When hexagonal U3Ru2RhSn3 in P-6 is calculated with PBEsol+SOC, the total magnetic moment per atom is 0.45 μB per atom.

We ran AM05 on the (111) surface of Co3Pd in Pm-3m (8.3 Å film) and found that its total magnetic moment per atom is 1.42 μB per atom.

We ran LDA on tetragonal CsCuF3 in P4/mbm and found that its total magnetic moment per atom is 0.00 μB per atom.

We ran r2SCAN+rVV10 on a cubic MnNi2Zn(110) slab in Fm-3m (8.0 Å slab) and found that its total magnetic moment per atom is 1.21 μB per atom.

When a trigonal CoPt(10-10) slab in P-3m1 (4.6 Å slab) is calculated with GGA-PBEsol (remark: doubtful: the cells may differ in a second way, such as a distortion that only some of them made, so their differences needn't come from the stated change), the total magnetic moment per atom is 1.07 μB per atom.

When a tetragonal K2MnCl4Br2(101) slab in I4/mmm (17.0 Å slab) is calculated with r2SCAN+rVV10, the total magnetic moment per atom is 0.33 μB per atom.

We ran HISS on a trigonal FeCoNi2(10-10) slab in P-3m1 (6.4 Å slab) and found that its total magnetic moment per atom is 1.69 μB per atom.

We ran HSE on a tetragonal Mn2Ga5(100) slab in P4/mbm (8.7 Å slab) and found that its total magnetic moment per atom is 1.03 μB per atom.

We ran PBEsol+U on the (11-20) surface of CaPuO4 in R-3m (7.7 Å film) and found that its total magnetic moment per atom is 0.33 μB per atom.

We ran r²SCAN on a tetragonal Mn3Au4(110) slab in I4/mmm (11.7 Å slab) (remark: not the ground state) and found that its total magnetic moment per atom is 1.89 μB per atom.

We ran MS0 on Nb2TiVS2O6 in Amm2 and found that its total magnetic moment per atom is 0.17 μB per atom.

We ran GGA-PBEsol on a rhombohedral Fe6Co(11-20) slab in R-3 (10.5 Å slab) and found that its total magnetic moment per atom is 2.39 μB per atom.

We ran GGA-PBEsol on tetragonal Ti5Ga3 in I4/mcm and found that its total magnetic moment per atom is 0.23 μB per atom.

When a monoclinic Fe2IrRh6(001) slab in C2/m (12.9 Å slab) is calculated with HSEsol, the total magnetic moment per atom is 1.12 μB per atom.

When a sheet of HfVSe3Te in Cm (2 layers) is calculated with r2SCAN+D3(BJ), the total magnetic moment per atom is 0.22 μB per atom.

When an orthorhombic K2AuCoO4(010) slab in Amm2 (4.4 Å slab) is calculated with r2SCAN+rVV10, the total magnetic moment per atom is 0.25 μB per atom.

We ran LDA on an orthorhombic PuPt(001) slab in Cmcm (4.2 Å slab) and found that its total magnetic moment per atom is 2.73 μB per atom.

When monoclinic Mn2NiPtS4O16 in C2/m is calculated with r²SCAN (remark: doubtful: a missing or small moment may come from starting with too little spin, or none), the total magnetic moment per atom is 0.50 μB per atom.

When a tetragonal Fe2Ir3Zn(110) slab in P4/mmm (7.6 Å slab) is calculated with HSE, the total magnetic moment per atom is 1.48 μB per atom.

We ran HSE on a tetragonal VGeO4(110) slab in I41md (8.9 Å slab) and found that its total magnetic moment per atom is 0.17 μB per atom.

We ran GGA-PBEsol on a hexagonal GdAgSi(10-10) slab in P-62m (18.1 Å slab) and found that its total magnetic moment per atom is 2.34 μB per atom.

When a rhombohedral KRhF6(11-20) slab in R-3m (7.5 Å slab) is calculated with HSE, the total magnetic moment per atom is 0.25 μB per atom.

We ran HISS on orthorhombic Co2Pt2Cu in Imm2 and found that its total magnetic moment per atom is 0.91 μB per atom.

We ran GGA-PBEsol on a tetragonal YCo2P2(100) slab in P4/nmm (5.8 Å slab) and found that its total magnetic moment per atom is 0.00 μB per atom.